DFT results

Q: What does transition-state theory on r2SCAN+rVV10 give for the reaction O-H* + AlMe2(OiPr) → O-AlMe2* + iPrOH (AlMe2(OiPr) = isopropoxodimethylaluminium) at a full inhibitor layer of acetic acid (bound by AcOH + OH* → C2H3O2* + H2O; 3.4 per nm²), less one molecule per cell, on OH-terminated amorphous SiO$_2$ (4.1 OH nm⁻²) (1.45 nm² cell, gas at 10 Pa) (remark: not checked against measurements; one patch of a glass that a learned potential made; the slab has a lower form; with estimated vibrations)?
A: The Arrhenius activation energy of the reaction from the adsorbed state at 250 °C is 0.45 eV, the log10 of the pre-exponential factor for the reaction from the adsorbed state in s⁻¹ at 250 °C is 13.1, the log10 of the surface reaction rate constant relative to the adsorbed state, k in s⁻¹, T = 250 °C is 8.8, the log10 of the reverse rate constant in s⁻¹ at 250 °C is 4.3, the Arrhenius desorption energy E$_{des}$ of the gaseous product, T = 250 °C is 0.93 eV and the log₁₀ of the Arrhenius prefactor for desorption of the gaseous reaction product, in s⁻¹, at 250 °C is 17.0.